First-principles data

Li4SiGeTe6 in Pmm2, 1 + 1 superlattice
functional: HSE
average bond length from Ge to its 4 closest atoms: 2.614 Å

CoVSiGe in P2_1/m, (2+2) SL
functional: r²SCAN
average bond length from Ge to its 4 closest atoms: 2.441 Å
average bond length from Si to its 4 closest atoms: 2.367 Å

SnPt4Sr2GeSi2 in P2_1/m, (2+2) SL
functional: r²SCAN
average bond length from Ge to its 4 closest atoms: 2.621 Å
average bond length from Sn to its 4 closest atoms: 2.730 Å

TiGeO4 in P2_1, (4+4) SL
functional: r²SCAN
average bond length from Ge to its 4 closest atoms: 1.748 Å
average bond length from Ti to its 4 closest atoms: 1.812 Å